Simulation summary

* bare Ru(0001) versus methylated amorphous SiO2 (a model of SiOCH), with 2.8 Si-CH3 and 1.4 OH per nm², initial uptake of (2,4-dimethylpentadienyl)(ethylcyclopentadienyl)ruthenium after the inhibitor butylphosphonic acid (100 Pa; a full layer wherever it stays), precursor at 10 Pa: transition-state theory on r2SCAN+rVV10 (no better than guessing on published processes) (remark: this method missed its lab check on sticking probabilities; first steps on ideal surfaces, not a film's selectivity; one patch of a glass that a learned potential made; the slab may have a lower form; this approach missed its lab check on selectivity; uptake on Ru(0001) may be too low; uptake on SiOCH is rough) log10 of the uptake rate on Ru(0001) over that on SiOCH (150 °C) -67.3, log10 of the uptake rate on Ru(0001) over that on SiOCH (250 °C) -54.4